Simulation summary

With r2SCAN+rVV10, we obtain for a surface Hf atom (bonded to 6 O, and to N of the adsorbate; 0.8 Å below the adsorbate-free surface's top heavy atom) beside intact adsorbed SiMe2(NMe2)2 on bare monoclinic-phase HfO2 (-111) substrate (coverage 0.76 × 10¹⁴ cm⁻²) (remark: at best metastable, as a reacted form is lower) a shortest Hf–O bond length of 1.99 Å, a max. Hf-O bond distance of 2.28 Å and a surface–adsorbate Hf–N bond length of 2.56 Å.